DFT results

* interstitial oxygen in amorphous InGaZnO₄, mean over 3 sites with 2 In + 1 Ga + 1 Zn around the defect's anion, Fermi level at the conduction band minimum, against ½O2: DFT-HSE06 (remark: a learned potential made the glass; not checked against measurements, and a related check on crystals missed) formation energy of the defect in the -2 charge state -1.24 eV
* As vacancy near the interface of pseudomorphic In₀.₅Al₀.₅As on In₀.₅Ga₀.₅As(001), 0.7 Å into the In0.5Ga0.5As from interface 1, at a site bonded to 1 Al + 1 Ga + 2 In, Fermi level at the VBM of In0.5Ga0.5As, against grey As: DFT-r2SCAN (remark: one site in one model; not checked against measurements) formation energy, charge state +3 3.60 eV, formation energy, charge state +1 2.54 eV, formation energy, charge state 0 3.05 eV, formation energy, charge state -1 3.53 eV, formation energy, charge state -2 4.45 eV
* O vacancy near the interface of nitrided SiO2 on Si0.75Ge0.25(110) strained to Si, 0.6 Å inside amorphous SiO₂ from interface 1, site coordinated by 2 Si, Fermi level at the valence band maximum of Si₀.₇₅Ge₀.₂₅, relative to O₂ molecules: DFT-r2SCAN (remark: one site in one model; not checked against measurements) formation energy, charge state 0 4.35 eV
* Ir(CH₂CHCH₂)* on Si-terminated IrSi(011) (b < a < c) at a preadsorbed Cl coverage of 2.5 nm⁻², periodic surface cell of 1.57 square nanometres: RPBE//rev-vdW-DF2 (remark: the same calculation in rev-vdW-DF2 missed its lab check on clean surfaces) formation energy (reference species: Ir(s), CH₄(g), H₂(g)) 3.01 eV, weakening of adsorption relative to the clean surface (positive if weaker) -0.09 eV
* Cu interstitial near the amorphous HfO₂/amorphous In₃GaZn₂O₈ interface, 0.5 Å into the amorphous In3GaZn2O8 from interface 2, bonded to 4 O + 1 Zn at charge +3, bonded to 2 O + 1 Zn at charge +1, Fermi level at the VBM of amorphous In3GaZn2O8, against fcc Cu: HISS (remark: one site in one model; includes a wider rearrangement of the stack; a hybrid's energy for a metal is a doubtful reference; not checked against measurements) formation energy, charge state +2 -4.68 eV, formation energy, charge state +1 -1.94 eV
* Rh(100)-adsorbed Rh(CH₃C(O)CHC(CH₂)O)(CO)₂: RPBE//rev-vdW-DF2 (remark: the same calculation in rev-vdW-DF2 missed its lab check) formation energy (reference phases: Rh(s), CH₄(g), H₂O(g), H₂(g)) 9.49 eV
* CH₃CH₂C(O)CHCCCH adsorbate on Ir(100): RPBE//rev-vdW-DF2 (remark: the same calculation in rev-vdW-DF2 missed its lab check) formation energy w.r.t. CH₄(g) + H₂O(g) + H₂(g) 8.84 eV
* atomic H adsorbed on Si-terminated Mo₃Si(110) precovered with 14.8 H per nm², periodic surface cell of 1.35 square nanometres: optB88-vdW//rev-vdW-DF2 (remark: the same calculation in rev-vdW-DF2 missed its lab check on clean surfaces) E_form (ref. H₂(g)) -0.19 eV, weakening of adsorption relative to the clean surface (positive if weaker) -0.16 eV
* CH3CHI adsorbed on Ru(0001) precovered with 1.3 dmbd per nm², 1.59 nm² cell, dmbd: 2,3-dimethylbutadiene: RPBE//rev-vdW-DF2 (remark: the same calculation in rev-vdW-DF2 missed its lab check on clean surfaces) formation energy w.r.t. CH₄(g) + HI(g) + H₂(g) 3.36 eV
* interstitial H near the interface of Al2O3 on Ge(001), 6.8 Å into the Ge from interface 2, the lower (001) face of Ge against Al2O3, bonded to 2 Ge at charge +1, bonded to 1 Ge at charge -1, Fermi level at the VBM of Ge, against H2 molecules: DFT-HSE06 (remark: one site in one model; not converged with the cell's size; not checked against measurements) formation energy, charge state 0 1.66 eV
* SiC(CH3)(NCH3)2 adsorbed on Ni/Si-terminated NiSi(010) (axes b < a < c): optB88-vdW//rev-vdW-DF2 (remark: the same calculation in rev-vdW-DF2 missed its lab check; the surface itself rearranges; a pose that displaces a surface atom is lower) formation energy with CH₄(g), NH₃(g), SiH₄(g) and H₂(g) as reference species 2.81 eV
* hafnium monocarbide (HfC) (Fm-3m), neutral Hf-site vacancy (V(Hf)): optB86b-vdW on r2SCAN geometries (remark: not checked against measurements; the vacancy reconstructs) E_form vs. elemental bulk Hf 9.04 eV
* near-interface O vacancy in Al₂SiO₅/GaN(0001), 1.5 Å into the amorphous Al2SiO5 from interface 2, the N face, (000-1), of GaN against Al2SiO5, at a site bonded to 2 Al + 1 Si, Fermi level at the VBM of GaN, against O2 molecules: HISS (remark: one site in one model; not checked against measurements) formation energy, charge state +1 3.62 eV, formation energy, charge state 0 6.19 eV
* Al vacancy close to the SiO₂/Al₀.₂₅Ga₀.₇₅N interface for the two polar orientations of Al₀.₂₅Ga₀.₇₅N, 5.8 Å into the Al0.25Ga0.75N from interface 1, the metal face, (0001), of Al0.25Ga0.75N against SiO2, at a site bonded to 4 N, Fermi level at the VBM of Al0.25Ga0.75N, against fcc Al: DFT-HSE06 (remark: one site in one model; not converged with the cell's size; a hybrid's energy for a metal is a doubtful reference; not checked against measurements) formation energy, charge state -2 13.11 eV
* an O vacancy near the interface of HfO2/SiO2 on Si(110), 0.1 Å into the amorphous HfO2 from interface 2, the first interface of SiO2 with HfO2, at a site bonded to 2 Hf + 1 Si, Fermi level at the VBM of Si, against O2 molecules: DFT-r2SCAN (remark: one site in one model; a nearby site is lower; a lower state of another sort isn't counted; a lower structure may be missing; not checked against measurements) formation energy, charge state +2 5.87 eV
* CH₂C(CH)N/CoSi₂(110) with mixed Co/Si termination: RPBE//rev-vdW-DF2 (remark: the same calculation in rev-vdW-DF2 missed its lab check) formation energy w.r.t. CH₄(g) + NH₃(g) + H₂(g) 4.02 eV
* O_As defect near the interface between Al₂O₃ and As-terminated In₀.₅Ga₀.₅As(001), 9.4 Å into the In0.5Ga0.5As from interface 2, the lower As-terminated (001) face of In0.5Ga0.5As against Al2O3, at a site bonded to 2 Ga + 2 In, Fermi level at the VBM of In0.5Ga0.5As, against O2 molecules and grey As: DFT-HSE06 (remark: one site in one model; not checked against measurements) formation energy, charge state +1 -1.04 eV, formation energy, charge state 0 -0.17 eV, formation energy, charge state -1 0.41 eV
* Zr(CH3CH(CH2)CH3)I3 adsorbed on Al-terminated D023-ZrAl3(110): RPBE//rev-vdW-DF2 (remark: the same calculation in rev-vdW-DF2 missed its lab check) formation energy (reference phases: Zr(s), CH₄(g), HI(g), H₂(g)) -1.50 eV
* O interstitial near the SiO₂/Si₃N₄ interface, 5.8 Å into the amorphous SiO2 from interface 1, bonded to 1 O + 1 Si at charge 0, bonded to 2 Si at charge -2, Fermi level at the VBM of amorphous Si3N4, against O2 molecules: HISS (remark: one site in one model; not checked against measurements) formation energy, charge state 0 1.82 eV
* Al(EtCp)I adsorbed on Al-terminated Ni2Al3(10-11): optB88-vdW//rev-vdW-DF2 (remark: the same calculation in rev-vdW-DF2 missed its lab check; some starts fell apart, so it may be short-lived) formation energy (reference phases: Al(s), CH₄(g), HI(g), H₂(g)) 3.77 eV
* N vacancy close to the SiO₂/GaN interface for the two polar orientations of GaN, 0.7 Å into the GaN from interface 2, the N face, (000-1), of GaN against SiO2, at a site bonded to 3 Ga + 1 Si, Fermi level at the VBM of GaN, against N2 molecules: DFT-HSE06 (remark: one site in one model; not checked against measurements) formation energy, charge state 0 4.36 eV, formation energy, charge state -1 7.21 eV
* SiH₃SiH₂SiH₂ on Si-terminated tetragonal MoSi₂(112) with 4.0 N(CH₃)₂ nm⁻² preadsorbed, periodic surface cell of 1.24 square nanometres: rev-vdW-DF2 (remark: this method missed its lab check on clean surfaces) ΔE_form (ref. SiH₄(g) and H₂(g)) -0.38 eV, weakening of adsorption relative to the clean surface (positive if weaker) 0.64 eV
* adsorbed cyclo-C(C)CHCHCHCH on the Si-terminated (210) surface of HfSi (indexed with b < c < a): r2SCAN+rVV10//rev-vdW-DF2 (remark: the same calculation in rev-vdW-DF2 missed its lab check) ΔE_form (ref. CH₄(g) and H₂(g)) 7.44 eV
* amorphous indium zinc oxide (1:2 In:Zn) with one O replaced by F, O site originally coordinated by three Zn (1.92, 1.99, 2.08 Å) and one In (2.10 Å), EF at the CBM, referenced to ½F₂ and ½O₂: HSE06 (relaxed in HSE06) (remark: a learned potential made the glass; not checked against measurements; one site in one model) formation energy of the defect in the +1 charge state -1.27 eV